First-principles data

Crystal & Case & Method & Remark & Al–F bond length [Å] & Smallest bond length d(Al–O) [Å] & Maximum Al–O bond length [Å] & Al–F bond length to the adsorbate [Å] \\
\hline
amorphous Al$_2$O$_3$ with 7.2 F atoms/nm² & surface Al atom (bonded to F and 4 O, and to F of the adsorbate; 1.9 Å below the adsorbate-free surface's top heavy atom) beside intact adsorbed hexafluorobutadiene, coverage 0.90 per nm² & r2SCAN+rVV10 & one small patch, and a learned potential made the glass; the surface is metastable, as it has a lower form & 1.80 & 1.83 & 1.99 & 2.03 \\